rev-vdW-DF2 predicts that the MnP-type RhSi(011) slab with one Ag-for-Si substitution 1.4 Å from its Si-terminated surface (b < a < c setting, Ag relaxes off-site) (remark: this method missed its lab check on pure metals) has a substitution energy (Ag taken from solid Ag, Si returned to solid Si) of 2.75 eV and a segregation energy (from the like site 4.2 Å deep, negative if this site is favored) of -0.67 eV.

LAK ΔSCF on r²SCAN geometries gives a Ga atom (neighbours O at 1.83, 1.85, 1.89 and 1.90 Å; nearest metal Ga at 2.66 Å; 2.74 Å from the defect) at an O vacancy (charge +2; the missing O was bonded to 1 In, 2 Ga and 1 Zn; nearest metals In at 2.4 Å, Ga at 2.5 Å, Zn at 2.5 Å, Ga at 2.7 Å and Ga at 3.3 Å) in underdense amorphous InGaZnO₄ of density 5.53 g/cm³ (remark: not checked against measurements; a learned potential made the glass; without the cell's charged background, about 0.2 eV higher per unit of positive charge) a core-level Ga 2p binding-energy shift (relative to its element's mean in the defect-free film) of 0.41 eV.

DFT-r2SCAN predicts that O at a vacancy trap on the Ni sublattice of Ni₂Al₃ in P3̄m1, No. 164 (O in 4-fold Al coordination) has a shortest O-Al distance of 1.81 Å and a distance of O from the nearest ideal Ni site (a vacated one) of 1.25 Å.

r²SCAN+rVV10//rev-vdW-DF2 gives dissociation of adsorbed CH₂CHCH₂ into adsorbed CH₂CHCH and an adsorbed H atom on Si-terminated PtSi(011) (axes b < a < c) (remark: the same calculation in rev-vdW-DF2 missed its lab check) an activation barrier from the adsorbed reactant of 1.17 eV.